Simulation summary

Q: What does r²SCAN give for rhombohedral HNiOCl(010) (space group R3m) (9.7 Å film)?
A: The net magnetization is 0.5 μ_B/atom.

Task: estimate the mBEEF result for the (100) surface of Co3Ni (space group Pmmn) (6.0 Å film).
Answer: net magnetization 1.5 μ_B/atom

Q: What does HSEsol give for tetragonal Fe2Co2Ni (space group I4mm)?
A: The net magnetization is 2.1 μ_B/atom.

Task: estimate the r²SCAN result for tetragonal V3Mn2Co (space group P4/mmm) (remark: doubtful).
Answer: net magnetization 0.3 μ_B/atom

Q: What does GGA-PBEsol give for tetragonal Ti2Pd5Cu (space group I4/mmm)?
A: The net magnetization is 0.1 μ_B/atom.

Q: What does HISS give for hexagonal ZrFeSb (space group P63mc)?
A: The net magnetization is 0.7 μ_B/atom.

Task: estimate the HISS result for tetragonal Ta5Fe(110) (space group P4/mmm) (6.7 Å film).
Answer: net magnetization 0.1 μ_B/atom

Q: What does MS-B86bl give for tetragonal MoFe2Pt3 (space group P4/mmm)?
A: The net magnetization is 1.1 μ_B/atom.

Q: What does r²SCAN give for orthorhombic Fe2CoNi(110) (space group Pmmm) (6.1 Å film)?
A: The net magnetization is 2.0 μ_B/atom.

Q: What does HSE06 give for the (010) surface of Ba2CoB2O6 (space group C2/m) (7.9 Å film) (remark: not the ground state)?
A: The net magnetization is 0.3 μ_B/atom.

Q: What does GGA-PBEsol give for Fe3Co2Pt (space group P-3m1)?
A: The net magnetization is 2.0 μ_B/atom.

Q: What does HSEsol give for D019 Co3Pt(0001) (8.2 Å film)?
A: The net magnetization is 1.7 μ_B/atom.

Q: What does GGA-PBEsol give for the (010) surface of Zr2CoS4 (space group Cm) (7.2 Å film)?
A: The net magnetization is 0.1 μ_B/atom.

Task: estimate the r²SCAN result for tetragonal IrPdCo2Si2 (space group P4mm).
Answer: net magnetization 0.4 μ_B/atom

Task: estimate the HSE12s result for the (11-20) surface of Fe2PtNi (space group R-3m) (6.5 Å film).
Answer: net magnetization 2.0 μ_B/atom

Q: What does HSE12 give for a (110) thin film of Cs2CrF6 (about 13 Å thick, with H for the outermost F)?
A: The net magnetization is 0.2 μ_B/atom.

Task: estimate the rev-vdW-DF2 result for hexagonal MnNi3(0001) (space group P63/mmc) (8.1 Å film).
Answer: net magnetization 1.3 μ_B/atom

Task: estimate the HSE06 result for tetragonal TaMn5Al4(110) (space group P4/mmm) (8.4 Å film).
Answer: net magnetization 1.5 μ_B/atom

Q: What does r²SCAN give for orthorhombic GdRu2B2 (space group Fddd)?
A: The net magnetization is 1.4 μ_B/atom.

Task: estimate the r²SCAN result for rhombohedral Ir3Co2 (space group R-3m).
Answer: net magnetization 0.9 μ_B/atom

Task: estimate the GGA-PBEsol result for orthorhombic CeAl(110) (space group Cmcm) (14.4 Å film).
Answer: net magnetization 0.4 μ_B/atom

Q: What does r2SCAN+rVV10 give for orthorhombic FeCo2B4 (space group Immm)?
A: The net magnetization is 0.4 μ_B/atom.

Task: estimate the HSE06 result for tetragonal VWSn(110) (space group I4/mmm) (8.9 Å film).
Answer: net magnetization 0.5 μ_B/atom

Q: What does r2SCAN+rVV10 give for trigonal Ba2CaRuFe2O9 (space group P-3m1)?
A: The net magnetization is 0.8 μ_B/atom.